{"compound": "V5NiRh4", "space_group": "Pmmm", "method": "r2SCAN meta-GGA", "field gradient Vzz (Ni) [×10²¹ V/m²]": -1.14, "field gradient's asymmetry (Ni)": 0.36, "quadrupole coupling size (Ni) [MHz]": 4.48, "highest NQR line (Ni) [MHz]": 2.29}
{"compound": "K3BiPu2Se6", "space_group": "C2/m", "method": "r²SCAN+rVV10 shifted to the HSE06 gap", "refractive index at 589 nm (perpendicular to the ab plane)": 2.27, "refractive index at 589 nm (at 29° from b)": 2.48, "refractive index at 589 nm (at 29° from a)": 2.52}
{"compound": "Cu6SnGe", "space_group": "Pmm2", "method": "r2SCAN meta-GGA", "plasma frequency [eV]": 6.81, "rms Fermi velocity [×10⁵ m/s]": 9.60, "resistivity times mean free path [×10⁻¹⁶ Ω m²]": 10.5, "lowest plasma frequency [eV]": 6.38, "highest plasma frequency [eV]": 7.56, "resistivity times mean free path along best axis [×10⁻¹⁶ Ω m²]": 9.08}
{"compound": "Ba4Zn3Bi8", "space_group": "P-4m2", "method": "r²SCAN+rVV10", "mean Bader basin volume (Ba) [Å³]": 28.8, "mean Bader basin volume (Zn) [Å³]": 18.5, "mean Bader basin volume (Bi) [Å³]": 41.1}
{"compound": "YPt4Sn12", "space_group": "Im-3", "method": "r2SCAN meta-GGA", "plasma frequency [eV]": 3.32, "rms Fermi velocity [×10⁵ m/s]": 4.80, "resistivity times mean free path [×10⁻¹⁶ Ω m²]": 23.3}
{"compound": "La2Sc2Pt2O", "space_group": "I4/mmm", "method": "r2SCAN meta-GGA", "electrons per atom (filled shells, La 5d)": 2.2, "band centre from the Fermi level (filled shells, La 5d) [eV]": -2.02, "electrons per atom (filled shells, La 4f)": 0.2, "band centre from the Fermi level (filled shells, La 4f) [eV]": -2.37, "electrons per atom (filled shells, Sc 3d)": 1.7, "band centre from the Fermi level (filled shells, Sc 3d) [eV]": -2.75}
{"compound": "TiPTe", "space_group": "Immm", "method": "r2SCAN meta-GGA", "sunlight absorbed by an opaque piece [%]": 51, "daylight through a 10 nm film [%]": 24, "width of hyperbolic range [eV]": 0.00, "mean interband ε2 from 800 to 2500 nm": 22}
{"compound": "Na4AuPu3S8", "space_group": "C2/m", "method": "r2SCAN meta-GGA", "net magnetic moment [μB/atom]": 0.85}
{"compound": "La3FeBi", "space_group": "R3m", "method": "r²SCAN+rVV10", "field gradient Vzz (Bi) [×10²¹ V/m²]": 2.16, "field gradient's asymmetry (Bi)": 0.00, "quadrupole coupling size (Bi) [MHz]": 22.1, "highest NQR line (Bi) [MHz]": 3.68}
{"compound": "Hf7ZrO16", "space_group": "P1", "method": "r²SCAN shifted to the HSE06 gap", "refractive index at long wavelengths": 2.10, "electronic permittivity": 4.41, "refractive index at 589 nm": 2.13, "birefringence at long wavelengths": 0.050, "birefringence at 589 nm": 0.054, "Abbe number": 48}
{"compound": "CrNi5", "space_group": "Cmmm", "method": "r2SCAN meta-GGA", "interband ε2 (0.5 eV)": 94, "interband ε2 (0.75 eV)": 76, "interband ε2 (1 eV)": 66, "interband ε2 (1.25 eV)": 53, "interband ε2 (1.5 eV)": 40, "interband ε2 (2 eV)": 26}
{"compound": "C18H11BrCl2N2O", "space_group": "P-1", "method": "r²SCAN+rVV10", "quadrupole coupling size (Br) [MHz]": 531, "highest NQR line (Br) [MHz]": 266}